Simulation summary

InGaZnO4 (amorphous), O atom (bonded to 1 In, 1 Ga and 2 Zn; 3.32 Å from the defect) at an O vacancy (charge 0; the missing O was bonded to 1 In and 3 Zn; nearest metals Zn at 1.7 Å, Zn at 1.9 Å, In at 2.0 Å, Zn at 2.5 Å and Ga at 3.5 Å) / r2SCAN (remark: such values missed their lab check; a learned potential made the glass; it may ionize in a larger cell) / oxygen-17 quadrupolar coupling C_Q -2.28 MHz / quadrupolar asymmetry parameter η_Q 0.53